DFT results

formula & symmetry & case & method & remark & result \\
\hline
PbGe & F-43m & - & PBE+D3(BJ) & - & density of states within about 0.2 eV of the Fermi energy 0.197 states/eV per atom; mean Fermi speed 7.911 10⁵ m/s \\
NiPtV & Imm2 & (010) surface plane, 9.1-Å-thick slab & GGA-PBE & - & E_surf 2.71 J/m^2 \\
In2GeSiO7 & Cm & - & SevenNet-0+D3(BJ) (machine-learned potential) & - & atomic volume 12.7 Å^3/atom \\
chalcopyrite AgGaSe2 & I-42d & Mn substituting for Ag, 1 in 8 & LDA & doubtful: the moment doesn't fit the electron count, so bands are partly filled on this k-mesh & net μ_spin per cell 4.671 μ_B; maximum atom-resolved spin moment 4.329 μ_B \\